{"compound": "ordered MoSe1.75S0.25", "space_group": "R3m", "system": "2D slab, layer count 2", "method": "r2SCAN+rVV10", "remark": "doubtful", "electron affinity χ [eV]": 3.9}
{"compound": "AgAlLa4", "space_group": "P4/mmm", "system": "neutral Al(La) (next to 4 Ag, 1 Al and 9 La), 24-atom host supercell, chemical potentials taken from the elemental phases", "method": "DFT-PBEsol", "energy of formation [eV]": -0.1}
{"compound": "Bi2Pd", "space_group": "Pa-3", "method": "HSE12", "N(E) within ~0.4 eV of E_F [states/eV per atom]": 0.352}
{"compound": "Bi4Cl3ISe4", "space_group": "Pm", "method": "MACE-MPA-0 (machine-learned potential)", "volume per atom [Å^3/atom]": 33}
{"compound": "La2PdRu", "space_group": "Fm-3m", "system": "neutral V(Ru), 32-atom host supercell, chemical potentials taken from the elemental phases", "method": "TM", "remark": "doubtful: it includes the strain energy of another functional's geometry", "energy of formation [eV]": 0.0}
{"compound": "Bi3Se2TeY6", "space_group": "C2/m", "method": "PET-OMat-S (machine-learned potential)", "volume per atom [Å^3/atom]": 29}
{"compound": "Ca5Ga", "space_group": "P4/mmm", "method": "DFT-r2SCAN", "N(E) within ~0.2 eV of E_F [states/eV per atom]": 0.858}
{"compound": "Fr4Mg2Se3S", "space_group": "Cm", "method": "MS-PBEl", "hole effective mass m_h* harmonically averaged over directions [mₑ]": 1.597, "mixing energy relative to Fr2MgS2 and Fr2MgSe2 in the Ibam structure [meV atom⁻¹]": 1.080}